Simulation summary

r2SCAN+rVV10 run on CrSCl (Pmmn, No. 59) finished: calculated largest spacing between adjacent energy levels near the Fermi level = 1.001 eV, calculated gap between the highest occupied and lowest unoccupied levels = 1.001 eV
MACE-MPA-0 (machine-learned potential) run on TaAs2 (C2/m, No. 12), neutral P in an interstitial position, 36-atom cell, As-rich finished: formation energy E_f = 2.8 eV
r²SCAN run on Y7ScSi8 (C2/m, No. 12), close pair finished: N(E) within ~0.4 eV of E_F = 0.493 states/eV per atom, pair interaction energy (negative = attractive) = -0.035 eV
GGA-PBEsol run on TiSi5C6 (R3), neutral Si vacancy (site 1 of 3), 48-atom cell (remark: doubtful) finished: calculated largest spacing between adjacent energy levels near the Fermi level = 0.648 eV
PET-OMAD-S (machine-learned potential) run on Sc3Rh2Al (P4/mmm) finished: cell volume per atom = 17 Å3/atom
r2SCAN+SOC run on NbVP (P31m), neutral Nb vacancy, 27-atom cell, from the pure elements (remark: doubtful: it includes the strain energy of another functional's geometry) finished: formation energy E_f = 2.8 eV
HSE run on Zr2PtPdCu2In2 (P-4m2), Ni substituting for Cu (site 1 of 2), 1 in 8 finished: N(E) within ~0.4 eV of E_F = 0.339 states/eV per atom
vdW-DF-C09 run on Ga5NPAs3 (Imm2, No. 44), S replacing N, 1 in 5 finished: calculated largest spacing between adjacent energy levels near the Fermi level = 0.225 eV, calculated gap between the highest occupied and lowest unoccupied levels = 0.000 eV
r2SCAN+D3(BJ)+SOC run on YGa2Sb (P4/mmm, No. 123), neutral Y on the Sb site, 32-atom cell finished: N(E) within ~0.4 eV of E_F = 0.411 states/eV per atom
GGA-PBEsol run on Sc4P3Se (Pm-3m) finished: maximum phonon frequency at Γ (simulation cell) = 321.6 cm^-1, ν_VRH = 0.230, longitudinal acoustic velocity (polycrystalline average) = 6.992 km s⁻¹, v_t (polycrystal) = 4.139 km s⁻¹, θ_D from the mean sound velocity = 517.1 K
OFR2 run on Cr3N2(0001) surface (R-3c, No. 167), 9.4 Å film (remark: doubtful: it includes the strain energy of another functional's geometry) finished: E_surf = 2.3 J/m^2
HSE run on Cd3S2Te(010) surface (Fdd2, No. 43), 12.8 Å film finished: E_vac − E_CBM = 4.1 eV